Formula, Case, Functional, Remark, ΔE_B(Hf 4f7/2) relative to the substrate line [eV], Final-state relaxation term in BE(Hf 4f7/2) − BE(substrate Hf 4f7/2) [eV]
F-terminated m-HfO2(-111) (18.3 F nm⁻²), "surface Hf atom (bonded to 5 F and 2 O, and to N of the adsorbate; 1.0 Å below the adsorbate-free surface's top heavy atom) beside intact adsorbed Hf(NMe2)4, coverage 0.76 × 10¹⁴ cm⁻²", r2SCAN ΔSCF on r2SCAN+rVV10 geometries, "its lab check passed, but had no case like this; the surface is metastable, as it has a lower form; a bond of the surface opens; less sure, as electrons probably drifted into a level that the hole pulls down; less sure for a transition metal in a compound", 1.42, 0.22